First-principles data

Within r2SCAN+U, Ba1 Cu1 F6 Fe1 in No. 19 is found to have a calculated lowest direct bandgap of 0.64 eV. Within r2SCAN+U, Mo19 O49 in No. 1 is found to have a calculated lowest direct bandgap of 0.81 eV.